Computed values

[B2GP-PLYP-D3(BJ)//ωB97X-D3(BJ)] gas-phase dissociative ionization e⁻ + La(NH2)(NMe2)2 → La(NH2)(NMe2) + NMe2⁺ (rearranged) + 2 e⁻ (remark: not checked against measurements): thermochemical threshold energy at 0 K = 9.23 eV
[CCSD(T)//ωB97X-D3(BJ)] gas-phase dissociative ionization e⁻ + HfF(NMe2) → HfF + NMe2⁺ (rearranged) + 2 e⁻ (remark: not checked against measurements): thermochemical threshold energy at 0 K = 9.73 eV
[r²SCAN-D4//ωB97X-D3(BJ)] gas-phase dissociative ionization e⁻ + SeMe(NHtBu) → Se(NHtBu)⁺ + CH3 + 2 e⁻ (remark: not checked against measurements): thermochemical threshold energy at 0 K = 9.79 eV
[CCSD(T)//ωB97X-D3(BJ)] dissociative electron capture by Nb(SH)₅ in the gas phase giving Nb(SH)₄ + SH⁻ (remark: not checked against measurements): thermochemical threshold energy at 0 K = -0.17 eV
[B2GP-PLYP-D3(BJ)//ωB97X-D3(BJ)] the gas-phase dissociative ionization e⁻ + Ta(CH2SiMe3)Cl4 → Ta(CH2SiMe3)Cl3 + Cl⁺ + 2 e⁻ (remark: not checked against measurements): thermochemical threshold energy at 0 K = 16.91 eV
[B2GP-PLYP-D3(BJ)//ωB97X-D3(BJ)] gas-phase dissociative electron attachment e⁻ + SbMe2Ph → SbMePh + CH3⁻ (remark: not checked against measurements): thermochemical threshold energy at 0 K = 2.49 eV
[CCSD(T)//ωB97X-D3(BJ)] gas-phase ion-pair formation e⁻ + MoO2Cl(NMe2) → MoO2(NMe2)⁺ + Cl⁻ + e⁻ (remark: not checked against measurements; some of this molecule's thresholds have a large triples correction): thermochemical threshold energy at 0 K = 8.71 eV
[PBE0-D3(BJ)//ωB97X-D3(BJ)] gas-phase ion-pair formation e⁻ + InCl2(NMe2) → InCl2⁻ + NMe2⁺ (rearranged) + e⁻ (remark: not checked against measurements): thermochemical threshold energy at 0 K = 4.88 eV